Simulation summary

PBEsol on HSE06 geometries run on baddeleyite-type HfO2, (Lu_Hf + Zr_Hf) complex, charge 0, spin 1/2, about C1 symmetry, nucleus: O with 2 Hf at 2.00 to 2.09 Å and 1 Lu at 2.14 Å, 2.86 Å from the atom with the most spin finished: ¹⁷O hyperfine coupling (A_xx + A_yy + A_zz)/3 = -4.36 MHz, ¹⁷O dipolar hyperfine coupling T (A∥ = a_iso + 2T) = -7.53 MHz, ¹⁷O nuclear quadrupole coupling e²Qq/h = 1.17 MHz, net spin within the atom's Voronoi cell = 0.048 electrons
PBE0-D3(BJ)/SMD//B3LYP-D4 run on aqueous-phase reaction of HF2⁻ with Si(OH)3-SiH(SiH3)2 (Si cluster model) that breaks the Si-Si bond, 3 added explicit waters, c(etchant) = 1 mol/L, along the associative path (remark: this method missed its lab check) finished: relative Gibbs energy of the post-reaction complex (25 °C, separated reactants as zero) = -79.9 kJ/mol
harmonic transition-state theory on RPBE//rev-vdW-DF2 run on CCF3* → CCF2* + F* on Ir(100) finished: log10 of the rate constant of the forward reaction in s⁻¹ at 200 °C = 0.9, log10 of the rate constant of the forward reaction in s⁻¹ at 300 °C = 3.1, log10 of the rate constant of the forward reaction in s⁻¹ at 400 °C = 4.6, 300 °C reverse rate constant per site at unit coverages, log10(k/s⁻¹) = 6.6
DFT-r2SCAN run on vanadium solute at the Σ11[1-10](113) symmetrical tilt grain boundary in face-centered cubic copper, one impurity atom per 0.85 nm² (remark: not checked against measurements) finished: segregation energy to the free surface, referenced to a substitutional solute in bulk Cu, most favourable site on either fracture surface (negative favours segregation) = -0.09 eV
DFT-PBEsol run on Ta in Im-3m, random distribution of Cu on the Ta sublattice, concentration of 6.0 per 100 host sites finished: crystallographic density D_x = 16.8 g/cm³, relative volume difference from the pristine crystal with the same number of sites (uncertain by 0.5 percentage points or more) = -1.8 %
BEEF-vdW on rescaled rev-vdW-DF2 geometries run on one palladium atom incorporated on the silicon sublattice in the outermost plane of the silicon-terminated (111) face of NiSi2 (remark: the same calculation in rev-vdW-DF2 missed its lab check on pure metals) finished: formation energy of substitutional Pd on the Si site (referenced to the elemental solids) = 0.40 eV, segregation energy ΔE_seg referenced to a like site 4.6 Å beneath the surface (negative values favour this site) = 0.90 eV
DFT-r2SCAN run on amorphous InGaZnO_x (In/Ga/Zn molar ratio 2/1/3), O atom (bonded to 1 In and 3 Zn; 3.11 Å from the defect) at an O vacancy holding one H (charge +1; as H on metal; the missing O was bonded to 1 In, 1 Ga and 1 Zn; nearest metals Zn at 1.9 Å, In at 2.2 Å, In at 3.0 Å, Zn at 3.1 Å and Zn at 3.1 Å) (remark: such values missed their lab check; a learned potential made the glass; includes a lasting rearrangement of the glass; the sign means little, as η is near 1) finished: ¹⁷O quadrupole coupling constant (C_Q) = 1.79 MHz, EFG tensor asymmetry = 0.99
HSE06 on r2SCAN geometries run on bulk AlN (P63mc) in which thallium occupies 2.78% of the aluminum positions (impurity density 1.3×10²¹ cm⁻³), neutral dopants in a periodic supercell, undoped r2SCAN lattice parameters, without SOC (remark: not checked against measurements) finished: dopant-induced shift of the lowest CBM sublevel = -0.633 eV, lowest-sublevel spectral weight of the split conduction band minimum (CBM) = 63 %, shift of the second-lowest split CBM level upon doping = 0.569 eV, spectral weight of the second-lowest level of the split conduction band edge = 35 %